First-principles data

WMo2ReS8 in P3m1, #156 was studied in PET-OMat-S (machine-learned potential) (remark: doubtful: it includes the strain energy of another functional's geometry), where its formation energy per atom equals -0.7 eV per atom.

ordered Ge0.75Sn0.25 in P3m1, #156 was studied in GGA-PBE, where its formation energy per atom equals 0.1 eV per atom.

Within LAK, Hf2Nb2Si3Ge in Pm (remark: doubtful: it includes the strain energy of another functional's geometry) is found to have a formation energy per atom of -0.6 eV per atom.

Cr3Nb3Si2 in R32, #155 was studied in MACE-MPA-0 (machine-learned potential), where its formation energy per atom equals -0.3 eV per atom.

Na5Cl4Br in R-3m was studied in r2SCAN+D4 (remark: doubtful: it includes the strain energy of another functional's geometry), where its formation energy per atom equals -2.1 eV per atom.

Pb2Si6C7Ge in P3m1, #156 was studied in MACE-MPA-0 (machine-learned potential), where its formation energy per atom equals 0.4 eV per atom.

SnPdTe2S2 in P2/m was studied in r²SCAN, where its formation energy per atom equals -0.2 eV per atom.

ordered InP0.375As0.625 in Pm, #6 (Pm site ordering, fraction of unlike pairs = 46%) was studied in r²SCAN, where its formation energy per atom equals -0.4 eV per atom.

Ga3Al2N2Sb3 in Imm2, #44 was studied in GGA-PBEsol, where its formation energy per atom equals -0.1 eV per atom.

Cu2Ag4GaSi in R-3m, #166 was studied in GGA-PBE, where its formation energy per atom equals 0.1 eV per atom.

FeMnNi in P3m1, #156 was studied in PET-OMat-S (machine-learned potential), where its formation energy per atom equals 0.0 eV per atom.

ordered AlAs0.5Sb0.5 in Cm, #8 (Cm site ordering, fraction of unlike pairs = 61%) was studied in PBE+D3 (remark: doubtful: it includes the strain energy of another functional's geometry), where its formation energy per atom equals -0.3 eV per atom.

Within LDA, PdCoB2 in Pmn2_1, #31 (remark: doubtful: it includes the strain energy of another functional's geometry) is found to have a formation energy per atom of -0.2 eV per atom.

V4Hf2C5 in R-3m, #166 was studied in AM05 (remark: doubtful: it includes the strain energy of another functional's geometry), where its formation energy per atom equals -0.6 eV per atom.

Within TPSS, Mg5Zn2O7 in C2/m (remark: doubtful: it includes the strain energy of another functional's geometry) is found to have a formation energy per atom of -2.4 eV per atom.

Within GGA-PBEsol, InGaAlSb3 in P3m1, #156 is found to have a formation energy per atom of -0.1 eV per atom.

cubic KCuF3 was studied in LDA, where its formation energy per atom equals -2.4 eV per atom.

HfCo2Si2 in I4/mmm, #139 was studied in GGA-PBEsol (remark: doubtful: it includes the strain energy of another functional's geometry), where its formation energy per atom equals -0.8 eV per atom.

InAsOF5 in C2/m was studied in GGA-PBEsol, where its formation energy per atom equals -2.0 eV per atom.

Within WC, ordered Sn0.5Ge0.5Se in R-3m, #166 is found to have a formation energy per atom of -0.4 eV per atom.

Rb2AuGaCl6 in Fm-3m, #225 was studied in GGA-PBE (remark: doubtful: it includes the strain energy of another functional's geometry), where its formation energy per atom equals -1.3 eV per atom.

HfNb2CN2 in I4mm, #107 was studied in LDA (remark: doubtful: it includes the strain energy of another functional's geometry), where its formation energy per atom equals -1.4 eV per atom.

Ag2In in R-3m, #166 was studied in GGA-PBEsol, where its formation energy per atom equals 0.0 eV per atom.

Within rVV10, MoP2 in C2/m, #12 (remark: doubtful: it includes the strain energy of another functional's geometry) is found to have a formation energy per atom of -0.4 eV per atom.